| formula | case | functional | remark | log10 vacancy hopping rate [s⁻¹], lowest-E_a jump, charge +2, 100 °C | log10 vacancy hopping rate [s⁻¹], lowest-E_a jump, charge +2, 250 °C | log10 vacancy hopping rate [s⁻¹], lowest-E_a jump, charge +2, 400 °C |
|---|---|---|---|---|---|---|
| an O vacancy in amorphous In-Nb oxide (In:Nb = 5:1) | mean over sites | HSE06 (relaxed in HSE06) + transition-state theory with r2SCAN prefactors | a learned potential made the glass; not checked against measurements; leaves out hops that are too fast for the theory, which lowers the mean | 5.0 | 6.8 | 8.2 |